Calculated properties

- Pb2RbSe6Tl in P1: r2SCAN volumetric mass density 5.78 g/cm3, cohesive energy E_c 2.79 eV atom⁻¹
- Gd3H4Mg in P4/mmm: r2SCAN (remark: the magnetic order is undecided) net spin moment 1.00 μB/atom